First-principles data

[vdW-DF] Mn₅Ru (Cmmm, no. 65) (remark: doubtful: the run may have ended in a false, metastable or unconverged electronic or spin state): average DOS within approximately ±0.2 eV of the Fermi level = 1.627 states/eV per atom, spin polarization near E_F = 3.90 %, largest local magnetic moment (spin contribution) = 0.111 μB
[PBEsol] Pb2GeSi7 (Imm2): average DOS within approximately ±0.2 eV of the Fermi level = 0.094 states/eV per atom, arithmetic mean of the Voigt and Reuss shear moduli = 38.06 GPa, aggregate Young's modulus Y (VRH) = 96.63 GPa, polycrystalline Poisson's ratio ν (Hill average) = 0.270, longitudinal wave velocity of the polycrystalline aggregate = 5.002 km s⁻¹, shear sound speed (polycrystalline) = 2.810 km s⁻¹